* Cd4Hg6TeS3Se6 [Pm]: PBEsol density 6.931 g/cm³, mean distance to the nearest neighbour 2.609 Å, lattice constant a 7.456 Å, lattice constant b 4.303 Å, lattice constant c 17.73 Å, β of the conventional cell 98.05 °
* Hf4Fe3Pt [P4/mmm]: PBEsol density 14.33 g/cm³, mean distance to the nearest neighbour 2.706 Å, lattice constant a 3.076 Å, lattice constant c 13.18 Å, mean distance from the Pt site to its 14 nearest neighbours 3.012 Å